When an O atom (in Cl3HMoO; bonded to H and Mo; accepting an H bond from O, donating an H bond to O) of the adsorbed product of the step O-MoCl4* + H2O → O-MoCl3(OH)* + HCl (earlier: MoCl5 binds at O-H and loses Cl as HCl) on α-cristobalite SiO2(101) with 4.9 single silanols per nm² (coverage 0.61 per nm²) is calculated with r2SCAN ΔSCF on r2SCAN+rVV10 geometries (remark: its lab check passed, but had no case like this; the product may have lower forms), the O 1s binding energy (referenced to the vacuum level of the adsorbate-free surface, calibrated to one measured line) is 537.79 eV, the O 1s chemical shift referenced to the substrate's own O 1s line is -0.18 eV, the O 1s core-level shift excluding final-state screening, relative to the same line of the substrate is 0.88 eV and the final-state (screening) contribution to the O 1s binding energy shift from the substrate line is -1.06 eV.